Calculated properties

Pb4TeCl6 in Imm2 by r²SCAN+rVV10 -> energy of formation -1.25 eV/atom
Ca₂YBiO₆ in R3, no. 146 by HSE06 -> calculated least direct gap 3.94 eV